First-principles data

Within HSE06 on r2SCAN geometries, a Ga atom (bonded to 4 O; 3.69 Å from the defect) at an O vacancy (charge +2; the missing O was bonded to 2 Ga and 1 Zn; nearest metals Ga at 1.8 Å, Zn at 2.0 Å, Ga at 2.1 Å, Ga at 3.3 Å and Ga at 3.7 Å) in low-density amorphous InGaZnO4 (5.53 g/cm³) (remark: such values missed their lab check; a learned potential made the glass) is found to have a gallium-71 quadrupolar coupling C_Q of 27.3 MHz. Within r2SCAN with semicore states, a Ga atom (bonded to 5 O at 1.85 to 2.02 Å) in amorphous Ga2O3 (a-Ga2O3) (undefected host, quenched structure no. 1) (remark: such values missed their lab check; a learned potential made the glass) is found to have a gallium-71 quadrupolar coupling C_Q of -25.7 MHz. A Ga atom (bonded to 5 O; 2.64 Å from the defect) at interstitial H (charge +1; as a hydroxyl; nearest metals Ga at 2.3 Å, Ga at 2.6 Å, Ga at 2.6 Å, Ga at 2.7 Å and Ga at 2.9 Å) in amorphous indium-gallium oxide (1:5 In:Ga) was studied in r2SCAN meta-GGA (remark: such values missed their lab check; a learned potential made the glass), where its gallium-71 quadrupolar coupling C_Q equals -16.1 MHz and its quadrupole asymmetry parameter η equals 0.67. Within HSE06 on r2SCAN geometries, a Ga atom (bonded to 4 O; 3.03 Å from the defect) at interstitial H (charge -1; as a hydroxyl; nearest metals Ga at 2.5 Å, In at 2.5 Å, Ga at 2.6 Å, Ga at 3.0 Å and Ga at 3.0 Å) in amorphous In-Ga-Zn oxide (In:Ga:Zn = 2:3:1) (remark: such values missed their lab check; a learned potential made the glass; it may ionize in a larger cell; metals trap two of the electrons, and in HSE06 such forms are almost never as stable as charge +1) is found to have a gallium-71 quadrupolar coupling C_Q of -9.8 MHz.